Computed values

| Compound | Symmetry | Method | Net moment [μB per atom] |
|---|---|---|---|
| RbCu2TaTe4 | Ama2 | r²SCAN+rVV10 | 0.00 |
| BaLaCuTe3 | Pnma | DFT (r2SCAN) | 0.00 |
| CaLaAlO₄ | Cmcm | hybrid DFT (HSE06) | 0.00 |
| Tc₃Fe₉Co | P1 | DFT (r2SCAN) | 0.00 |
| Sc₂SiSe | Cmcm | hybrid DFT (HSE06) | 0.00 |
| Ca2Pd4As3 | I-4m2 | DFT (PBEsol) | 0.00 |
| MgGeTeO₆ | P4₂nm | HSEsol | 0.00 |
| MgAl(HPO₄)(PO₄)·2H₂O | P2₁ | r²SCAN+rVV10 | 0.00 |
| Cu₃Si₂ | R3̄m | DFT (r2SCAN) | 0.00 |
| Mn₃Co₄Ga | Im3̄m | DFT (r2SCAN) | 1.51 |
| Pd₂Be | I4/mmm | DFT (PBEsol) | 0.00 |
| Ba6ZrO8 | Fm-3m | DFT (r2SCAN) | 0.00 |
| CuZn2AlSe4 | I-4 | r²SCAN+rVV10 | 0.00 |
| Zr₂Ni₃Al₅ | Cmc2₁ | DFT (r2SCAN) | 0.00 |
| TaAl | Cmmm | DFT (r2SCAN) | 0.00 |
| RuIn₂ | Fm3̄m | DFT (r2SCAN) | 0.00 |
| SrGe₃ | I4/mmm | DFT (r2SCAN) | 0.00 |
| CaNi2Si | P63/mmc | DFT (r2SCAN) | 0.00 |
| Y₂Pt₂In | P4/mbm | DFT (r2SCAN) | 0.00 |
| K2MgZnF6 | P4/mmm | r²SCAN+rVV10 | 0.00 |
| inverse spinel MgGa2O4 | Imma | DFT (r2SCAN) | 0.00 |
| VO(AsO4) | P4/n | r²SCAN+U | 0.00 |
| RbIn₇ | R3̄m | DFT (r2SCAN) | 0.00 |
| KAu4Sn2 | I4/mcm | DFT (r2SCAN) | 0.00 |